DFT results

B3LYP-D4/C-PCM run on the aqueous oxidation of the Si-Si bond of Si(SiH3)(OH)2-SiH3 (a cluster model of silicon) by HO2⁻, 3 further explicit waters, etchant at 1 mol/L, multistep oxidation (remark: this method missed its lab check) finished: Gibbs free energy rise ΔG (25 °C, between the two barrier-defining points of ωB97M-V) = 44.8 kJ mol⁻¹
B3LYP-D4/C-PCM run on cleavage of the Si–O bond by H2SO4 in water for the SiF3-OSiH3 cluster model of SiO2, explicit solvation by 3 extra waters, 1 molar etchant in preassociated form, associative channel (remark: this method missed its lab check) finished: Gibbs free energy rise ΔG (25 °C, between the two barrier-defining points of ωB97M-V) = 60.3 kJ mol⁻¹
B3LYP-D4/C-PCM run on SiON wet-etch step in which OH⁻ cleaves the Si-O bond of the model cluster Si(OSiH3)2(NH2)-OSiH3 in water, 1 M etchant, 3 more waters treated explicitly, associative channel (remark: this method missed its lab check) finished: Gibbs free energy rise ΔG (25 °C, between the two barrier-defining points of ωB97M-V) = 58.4 kJ mol⁻¹
B3LYP-D4/C-PCM run on the aqueous cleavage of the In-N bond of InCl2(H2O)-NH2 (a cluster model of InN) by acid hydrolysis with H3O⁺, 3 further explicit waters, etchant at 1 mol/L, hydrolysis (remark: this method missed its lab check; the metal has fewer neighbors than in many solids, so may react far more easily than its film; the metal may hold too few waters; ωB97M-V's barriers on metals are below measured ones) finished: Gibbs free energy rise ΔG (25 °C, between the two barrier-defining points of ωB97M-V) = 63.5 kJ mol⁻¹
B3LYP-D4/C-PCM run on the aqueous cleavage of the Si-O bond of Si(CH3)3-OSiH3 (a cluster model of a low-k organosilicate) by NH2OH (by its O), 3 further explicit waters, etchant at 1 mol/L, associative path (remark: this method missed its lab check) finished: Gibbs free energy rise ΔG (25 °C, between the two barrier-defining points of ωB97M-V) = 121.8 kJ mol⁻¹
B3LYP-D4/C-PCM run on GeH(GeH3)2-H oxidation at the Ge-H bond (Ge cluster model, oxidant: H2O2, solvent: water), +6 explicit H2O, 1 M etchant, 1-step oxidation (remark: this method missed its lab check; B3LYP-D4 and ωB97M-V disagree, so the saddle may be misplaced; ωB97M-V's barriers for Ge and SiGe are far above those from measured etch rates) finished: Gibbs free energy rise ΔG (25 °C, between the two barrier-defining points of ωB97M-V) = 121.7 kJ mol⁻¹
B3LYP-D4/C-PCM run on aqueous-phase scission of the silicon–oxygen bond in Si(OSiH3)F2-OSiH3 (a molecular model for SiO2) by the H2F3⁻ ion, 1 M etchant, 3 more waters treated explicitly, associative channel (remark: this method missed its lab check) finished: Gibbs free energy rise ΔG (25 °C, between the two barrier-defining points of ωB97M-V) = 44.4 kJ mol⁻¹
B3LYP-D4/C-PCM run on H3PO4-mediated Si–N bond cleavage in the Si(NHSiH3)2(NH2)-NH2 cluster model of SiN_x in water, 1 M etchant, 3 more waters treated explicitly, associative channel (remark: this method missed its lab check; ωB97M-V's Si-N barriers are far below those from measured etch rates) finished: Gibbs free energy rise ΔG (25 °C, between the two barrier-defining points of ωB97M-V) = 33.7 kJ mol⁻¹
B3LYP-D4/C-PCM run on aqueous-phase scission of the indium–arsenic bond in InCl2(H2O)-AsH2 (a molecular model for InAs) by the OH⁻ ion, microsolvated by 3 additional H2O, c(etchant) = 1 mol/L, bond hydrolysis (remark: this method missed its lab check; the metal has fewer neighbors than in many solids, so may react far more easily than its film; the metal may hold too few waters; ωB97M-V's barriers on metals are below measured ones) finished: Gibbs free energy rise ΔG (25 °C, between the two barrier-defining points of ωB97M-V) = 117.0 kJ mol⁻¹
B3LYP-D4/C-PCM run on the aqueous cleavage of the B-O bond of BF2-OSi(OH)3 (a cluster model of borosilicate glass) by F⁻, 3 further explicit waters, etchant at 1 mol/L, associative path (remark: this method missed its lab check; a lower path may exist) finished: Gibbs free energy rise ΔG (25 °C, between the two barrier-defining points of ωB97M-V) = 135.8 kJ mol⁻¹
B3LYP-D4/C-PCM run on Ge–O bond cleavage in GeF3-OSiH3 (a cluster model of SiGe oxide) by aqueous OH⁻, 1 M etchant, 3 more waters treated explicitly, associative channel (remark: this method missed its lab check; rough, as its top isn't a saddle) finished: Gibbs free energy rise ΔG (25 °C, between the two barrier-defining points of ωB97M-V) = 36.5 kJ mol⁻¹
B3LYP-D4/C-PCM run on H3PO4-induced Si–O bond rupture in the HSQ model compound SiH(OSiH3)2–OSiH3 in aqueous media, 1 M etchant, 3 more waters treated explicitly, associative channel (remark: this method missed its lab check) finished: Gibbs free energy rise ΔG (25 °C, between the two barrier-defining points of ωB97M-V) = 75.3 kJ mol⁻¹
B3LYP-D4/C-PCM run on hydrolytic Si–N scission mediated by aqueous HF in a Si(NHSiH3)2F-NHSiH3 cluster representing silicon nitride, 1 M etchant, 3 more waters treated explicitly, associative channel (remark: this method missed its lab check; ωB97M-V's Si-N barriers are far below those from measured etch rates) finished: Gibbs free energy rise ΔG (25 °C, between the two barrier-defining points of ωB97M-V) = 53.8 kJ mol⁻¹
B3LYP-D4/C-PCM run on aqueous cleavage of the Si-H bond of Si(OSiH3)3-H (a cluster model of silicon's native oxide) by water (helped by NH3), 1 M etchant, 3 more waters treated explicitly, associative channel (remark: this method missed its lab check) finished: Gibbs free energy rise ΔG (25 °C, between the two barrier-defining points of ωB97M-V) = 94.9 kJ mol⁻¹
B3LYP-D4/C-PCM run on the aqueous cleavage of the Si-O bond of Si(OSiH3)(OH)2-OSiH3 (a cluster model of SiO2) by water (helped by acetic acid), 3 further explicit waters, etchant at 1 mol/L, associative path (remark: this method missed its lab check) finished: Gibbs free energy rise ΔG (25 °C, between the two barrier-defining points of ωB97M-V) = 81.6 kJ mol⁻¹
B3LYP-D4/C-PCM run on aqueous cleavage of the Al-F bond of AlF2(H2O)3-F by F⁻, 1 M etchant, 3 more waters treated explicitly, bond from the metal to the incoming group forms first (remark: this method missed its lab check; ωB97M-V's barriers on metals are below measured ones) finished: Gibbs free energy rise ΔG (25 °C, between the two barrier-defining points of ωB97M-V) = 47.5 kJ mol⁻¹